Task: estimate the HSE06 result for the Si atom jump along Si(0)–Si(2+)–O (entry 46, d(Si–Si) = 2.34 Å, θ(Si–O–Si) = 150°) in Si(001)/SiO2 interface model B at a strain of +7.0%.
Answer: ΔE_f referenced to the same atom in the Si crystal 3.09 eV and energy difference for the hop (final minus initial) 0.190 eV

Q: What does HSE06 give for the As hop along an interfacial Si(III)-O-Si(III) unit in Si(001)/SiO2 with interface roughness (across site 21, bridge angle 146°)?
A: The ΔE_f referenced to the same atom in the Si crystal is 4.42 eV, the energy difference for the hop (final minus initial) is -0.570 eV and the migration barrier height ΔE_m is 0 eV.

Q: What does HSE06 (CP2K, on a learned potential's structure) give for O migration along the Si²⁺–Si³⁺–O path at the Si(001)/SiO2 interface (model B, entry 16, Si–Si distance 2.32 Å, Si–O–Si angle 138°)?
A: The ΔE_f referenced to the same atom in the Si crystal is -1.91 eV.

Task: estimate the HSE06 (VASP, on a learned potential's structure, mesh: 2) result for diffusion of boron via Si⁰–Si²⁺–O in Si(001)/SiO2 interface model B (entry 34, d(Si–Si) = 2.34 Å, ∠Si–O–Si = 145°).
Answer: ΔE_f referenced to the same atom in the Si crystal 1.57 eV

Q: What does HSE06 give for P migration along O-Si⁴⁺-O at the Si(110)/SiO2 interface under +2.4% strain (model C, around site 5, Si-O-Si angles 129° and 154°)?
A: The ΔE_f referenced to the same atom in the Si crystal is 2.94 eV and the energy difference for the hop (final minus initial) is -0.510 eV.

Q: What does HSE06 (VASP, on a learned potential's structure) give for Ge hopping along Si⁴⁺-O-Si⁴⁺ in amorphous SiO2 with an oxygen vacancy (across 28: Si-O-Si 136°)?
A: The ΔE_f referenced to the same atom in the Si crystal is 4.68 eV.